We ran PBEsol on Mg2Y4MnCrB2 (I4/mmm) and found that its volume is 20.9 Å³ per atom.